First-principles data

Formula; Space group; Theory; Result
CaLa2Cu2Al7; R-3m; r²SCAN; "number of electrons in occupied 3p states per Al atom 2.3; occupied Al 3p band center relative to the Fermi level -2.92 eV"
Sr2PdGa3Al4; P-4m2; r²SCAN; "number of electrons in occupied 3p states per Al atom 2.2; occupied Al 3p band center relative to the Fermi level -3.24 eV"
Mo2Zn9Ga3; P-3m1; r²SCAN; "number of electrons in occupied 4p states per Ga atom 2.4; occupied Ga 4p band center relative to the Fermi level -4.27 eV"
LuSi; Cmcm; r²SCAN; "number of electrons in occupied 5d states per Lu atom 2.3; occupied Lu 5d band center relative to the Fermi level -2.56 eV; number of electrons in occupied 4f states per Lu atom 14; occupied Lu 4f band center relative to the Fermi level -4.74 eV; number of electrons in occupied 3p states per Si atom 2.9; occupied Si 3p band center relative to the Fermi level -3.36 eV"